At the RPBE level, Mn diffusion along the Σ7 (321)[-111] symmetric tilt grain boundary in fcc Cu (remark: the same calculation in r2SCAN missed its lab check) shows an energy change on segregation from the lowest-energy site in bulk Cu (negative if energetically favourable) of -0.24 eV.